Task: estimate the optB88-vdW//rev-vdW-DF2 result for the surface reaction N2O(ads) → NO(ads) + N(ads) on Mo(110) precovered with 2.3 ethylcyclopentadienyl groups per nm² (surface cell area 1.75 nm²) (remark: the same calculation in rev-vdW-DF2 missed its lab check on clean surfaces' barriers).
Answer: reverse activation barrier from the separately adsorbed products 2.19 eV and energy of the transition state relative to the gas-phase reactant -2.74 eV

Task: estimate the r²SCAN+rVV10//rev-vdW-DF2 result for the reaction Si3H8* → SiH3SiH2* + SiH3* on Si-terminated Mo3Si(110) precovered with 3.0 CO per nm² (1.35 nm² cell) (remark: the same calculation in rev-vdW-DF2 missed its lab check on clean surfaces' barriers; an adsorbate has partly split).
Answer: reverse activation barrier from the separately adsorbed products 1.73 eV